Computed values

Formula & System & Theory & Remark & Surface binding energy of the solute relative to a substitutional site in bulk Rh, negative for binding, for the site inherited from the cleaved boundary [eV] \\
\hline
Ni solute at the Σ5(210)[001] STGB in fcc Rh & one solute atom per 0.81 nm² & DFT (r2SCAN) & not checked against measurements; the host has moments that may be an artifact & -0.08 \\